First-principles data

At the PBEsol+SOC level, CoPtCu2 in I4/mmm shows a total magnetic moment per atom of 0.5 Bohr magnetons per atom.
According to DFT (LDA), monoclinic rubidium silver chloride Rb2AgCl7 in C2/m (remark: doubtful) has a hole effective mass (harmonic mean over directions) of 3.674 mₑ.
According to DFT-PBEsol, Hf_Ta in rhombohedral intermetallic TaWMo4Al2 in R-3m (1 in 4) has a N(E) within ~0.4 eV of E_F of 0.950 states/eV per atom.
According to DFT-PBEsol, the (010) face of orthorhombic YB2C in Pbam (13.6 Å film) has an electron work function of 3.4 eV.
At the DFT-PBEsol level, neutral Mn_In (site 2 of 2) in tetragonal intermetallic MnPt12In3 in P4/mmm (32-atom cell) shows a N(E) within ~0.4 eV of E_F of 0.728 states/eV per atom, a DOS spin polarization near E_F of 17.69 %, a net μ_spin per cell of 11.79 μB and a largest atomic spin magnetic moment of 3.771 μB.
At the DFT (r2SCAN) level, MgVCo2 in P4/mmm shows an a-axis length of 2.893 angstrom and a lattice parameter c of 6.179 angstrom.
At the hybrid DFT (HSE06) level, a neutral Pd interstitial in PdAgF4 in P21/c (24-atom cell) (remark: doubtful: the average over energy may be far from the value at the Fermi level itself, and can even change the other way) shows a N(E) within ~0.4 eV of E_F of 0.126 states/eV per atom.
According to HISS, the (10-10) face of hexagonal intermetallic Zr3RhNi2Ga3 in P-62m (17.9 Å film) (remark: doubtful: the k-mesh, or the interpolation on it, may be too coarse) has an electron work function of 4.0 eV.